Calculations on Cl<sub>6</sub>CsLi<sub>4</sub>Rb (C2/m, no. 12) with PBEsol+D3(BJ) yield a mean electron effective mass of 0.43 electron masses.
With DFT (LDA), we obtain for ordered YTlTe<sub>0.5</sub>S<sub>1.5</sub> (Cm, no. 8) a mean electron effective mass of 1.14 electron masses.
Calculations on ordered PbS<sub>0.4</sub>Se<sub>0.6</sub> (Immm, no. 71) with hybrid DFT (HSE06) (remark: doubtful) yield a mean electron effective mass of 0.15 electron masses.
Calculations on ordered Ba<sub>0.2</sub>Sr<sub>0.6</sub>Ca<sub>0.2</sub>O (Cm, no. 8) with DFT (PBEsol) (remark: doubtful) yield a mean electron effective mass of 0.54 electron masses.
Calculations on BaLaO<sub>6</sub>SrTa (R3, no. 146) with MS1 yield a mean electron effective mass of 0.95 electron masses.
Calculations on LiPbRhTi (F-43m, no. 216) with mTASK (remark: doubtful) yield a mean electron effective mass of 6.91 electron masses.
Calculations on Br<sub>2</sub>IOTa (C2/m, no. 12) with r2SCAN+D3(BJ) (remark: doubtful) yield a mean electron effective mass of 3.25 electron masses.
With DFT (r2SCAN), we obtain for Ca<sub>3</sub>O<sub>9</sub>Sc<sub>4</sub> (R-3, no. 148) a mean electron effective mass of 1.03 electron masses.
With r2SCAN+D4, we obtain for Al<sub>2</sub>CuLiSe<sub>4</sub> (I-4, no. 82) a mean electron effective mass of 0.20 electron masses.
With DFT (r2SCAN), we obtain for O<sub>6</sub>SbYZn<sub>2</sub> (R3, no. 146) a mean electron effective mass of 0.32 electron masses.
With DFT (LDA), we obtain for Ag<sub>3</sub>Te<sub>4</sub>V (P-43m, no. 215) (remark: doubtful) a mean electron effective mass of 1.43 electron masses.
With TASK, we obtain for Ca3Ta2O8 (C2/m) a mean electron effective mass of 1.02 electron masses.